Calculated properties

formula  system  theory  remark  BDE(0 K) [eV]
gas-phase dissociation NbF5(NCMe) → NbF4(NCMe) + F  NCMe: acetonitrile  ωB97M-V//ωB97X-D3(BJ)  not checked against measurements  5.24